Simulation summary

- CuGaW2O8 (space group C2/c): HISS theoretical largest eigenvalue gap in the neighborhood of the Fermi level 2.170 eV, theoretical ε(lowest unoccupied) − ε(highest occupied) 2.170 eV
- ordered Sn0.5Ge2Si0.5N4 (space group F-43m): HISS+SOC theoretical largest eigenvalue gap in the neighborhood of the Fermi level 3.824 eV, theoretical ε(lowest unoccupied) − ε(highest occupied) 3.824 eV
- ordered Ge0.2Si0.8C (space group C2): DD-r2SCANH+SOC theoretical largest eigenvalue gap in the neighborhood of the Fermi level 1.522 eV, theoretical ε(lowest unoccupied) − ε(highest occupied) 1.522 eV
- RbAcIn2Br6 (space group R3), point defect Hg_In (site 1 of 2), on 1 of 6 sublattice sites: B3PW91 theoretical largest eigenvalue gap in the neighborhood of the Fermi level 2.764 eV, theoretical ε(lowest unoccupied) − ε(highest occupied) 1.259 eV, M_tot per cell 1 Bohr magnetons, max. atomic spin moment ms 0.402 Bohr magnetons
- CdIn2S2Se2 (space group C2), point defect Te_S, on 1 of 10 sublattice sites: r2SCAN theoretical largest eigenvalue gap in the neighborhood of the Fermi level 1.547 eV, theoretical ε(lowest unoccupied) − ε(highest occupied) 1.547 eV; vs experimental value: undoped CdIn2S2Se2 (phase not stated): band gap 1.95 eV (298 K)
- BaSr2GaO4F (space group I4/mcm), P substituting for O, 1 in 16: r2SCAN theoretical largest eigenvalue gap in the neighborhood of the Fermi level 2.288 eV, theoretical ε(lowest unoccupied) − ε(highest occupied) 1.343 eV
- TiSn3S8 (space group P-3m1), point defect N_S (site 3 of 4), on 1 of 24 sublattice sites: HSE06+D3(BJ) theoretical largest eigenvalue gap in the neighborhood of the Fermi level 1.341 eV, theoretical ε(lowest unoccupied) − ε(highest occupied) 1.341 eV, M_tot per cell 1 Bohr magnetons, max. atomic spin moment ms 0.597 Bohr magnetons
- yttrium trifluoride (space group P-3c1): r2SCAN theoretical largest eigenvalue gap in the neighborhood of the Fermi level 8.454 eV, theoretical ε(lowest unoccupied) − ε(highest occupied) 8.454 eV
- BaCaGeS4 (space group P21/m), point defect N_S (site 1 of 3), on 1 of 16 sublattice sites: HSE06 theoretical largest eigenvalue gap in the neighborhood of the Fermi level 1.980 eV, theoretical ε(lowest unoccupied) − ε(highest occupied) 1.980 eV, M_tot per cell 1 Bohr magnetons, max. atomic spin moment ms 0.647 Bohr magnetons
- stannite copper cadmium tin selenide (space group I-42m): HISS (remark: doubtful) theoretical largest eigenvalue gap in the neighborhood of the Fermi level 1.194 eV; vs experimental value: band gap 0.9 eV
- K3InCl6 (space group R-3): DD-RSH-CAM theoretical largest eigenvalue gap in the neighborhood of the Fermi level 7.780 eV, theoretical ε(lowest unoccupied) − ε(highest occupied) 7.780 eV
- KDP-type H6AsNO4, point defect W_As, on 1 of 4 sublattice sites: LDA theoretical largest eigenvalue gap in the neighborhood of the Fermi level 3.191 eV